Calculations on the band of the Si-O stretch of OH bonded to La and Si (one mode per cell) at the reacting site after the step La-O-H* + Hf(NMe2)4 → La-O-Hf(NMe2)3* + HNMe2 (earlier: LaCp3 binds at O-H and loses Cp as CpH, then H2O replaces the grafted group's Cp with OH, releasing CpH (twice)) on α-cristobalite SiO2(101) surface with 4.9 single silanol groups per nm² (A_cell = 1.6 nm²) with PBEsol (remark: not checked against measurements; another conformer than in r2SCAN+rVV10; other bonds also changed, which the equation doesn't show; the product may have lower forms; rough, from few k-points) yield an I_IR per cell (in-plane, x + y) of 190 km/mol.